Computed values

r²SCAN gives Ar at an interstitial site (Arᵢ) in tungsten (W) [#229] (energetically preferred site, Ar with 4 neighboring W) a vibrational energy ħω of Ar in the fixed host (lowest of three modes) of 42 meV, a vibrational energy ħω of Ar in the fixed host (middle of three modes) of 57 meV and a vibrational energy ħω of Ar in the fixed host (highest of three modes) of 57 meV.